First-principles data

Q: What does RPBE ΔSCF on r²SCAN+rVV10 geometries give for a surface Co atom (bonded to 7 Si; 0.7 Å below the surface's top heavy atom; one of 9 alike) of clean Si-Co-Si trilayer-terminated CoSi2(111) (remark: its lab check passed, but had no case like this)?
A: The Co 2p3/2 CLS relative to the substrate component is -0.31 eV.

Q: What does PBEsol ΔSCF on r²SCAN+rVV10 geometries give for a surface Co atom (bonded to 9 Co; level with the surface's top heavy atom; one of 16 alike) of uncovered (0001) face of cobalt (remark: about the mean of a spin-split line)?
A: The Co 2p3/2 CLS relative to the substrate component is -0.18 eV.